First-principles data

Formula, Symmetry, System, Method, Remark, Seebeck coefficient at 900 K (doping 1e+18 per cm³) [μV/K], Seebeck coefficient at 900 K (doping 1e+19 per cm³) [μV/K], Seebeck coefficient at 900 K (doping 1e+20 per cm³) [μV/K], Seebeck coefficient at 900 K (doping 1e+21 per cm³) [μV/K]
trigonal MgZn₂As₂, #164, hole-type charge carriers, r2SCAN + spin-orbit coupling, "The undoped crystal's own electrons and holes change the coefficient by 10 μV/K or more up to 10¹⁹ per cm³ at 600 K and up to 10²⁰ at 900 K, and the second set's often at heavier doping and lower temperature too. Those values, of which some even have their sign reversed, hang on the gap, and on giving electrons and holes the same relaxation time. r2SCAN usually makes a gap too narrow. HSE06 gives these bands a gap of 0.58 eV", -208, -21, 248, 113
tetragonal Li₂CaHfF₈, #82, negative charge carriers (e⁻), HSE06 + spin-orbit coupling, "The electrons are so heavy that they may hop rather than move in bands, which the calculation assumes", -823, -625, -426, -222
orthorhombic Mg₂PdO₄, #65, hole-type charge carriers, r2SCAN + spin-orbit coupling, -, 748, 550, 354, 178
α-strontium metasilicate, #15, hole-type charge carriers, r2SCAN + spin-orbit coupling, "The holes are so heavy that they may hop rather than move in bands, which the calculation assumes", 845, 646, 448, 250
CsCl-type cadmium(II) oxide, -, hole-type charge carriers, HSE06 + spin-orbit coupling, -, -15, -12, 18, 159
monoclinic AgRhS₂, #11, negative charge carriers (e⁻), r2SCAN + spin-orbit coupling, "The undoped crystal's own electrons and holes change the coefficient by 10 μV/K or more up to 10¹⁸ per cm³ at 900 K, and the second set's often at heavier doping and lower temperature too. Those values hang on the gap, and on giving electrons and holes the same relaxation time. r2SCAN usually makes a gap too narrow. HSE06 gives these bands a gap of 1.62 eV", -449, -446, -263, -106
LiIrSn4, I4/mcm, electrons, r2SCAN + spin-orbit coupling, "The undoped crystal's own electrons and holes change the coefficient by 10 μV/K or more up to 10²¹ per cm³ at 300 K, up to 10²¹ at 600 K and up to 10²¹ at 900 K, and the second set's often at heavier doping and lower temperature too. Those values hang on the overlap, and on giving electrons and holes the same relaxation time. HSE06 gives these bands no gap", -14, -14, -17, -35
CuSnSeF, P4/nmm, holes, r2SCAN + spin-orbit coupling, "The undoped crystal's own electrons and holes change the coefficient by 10 μV/K or more up to 10¹⁸ per cm³ at 600 K and up to 10¹⁹ at 900 K, and the second set's often at heavier doping and lower temperature too. Those values, of which some even have their sign reversed, hang on the gap, and on giving electrons and holes the same relaxation time. r2SCAN usually makes a gap too narrow. HSE06 gives these bands a gap of 1.23 eV", -72, 418, 352, 157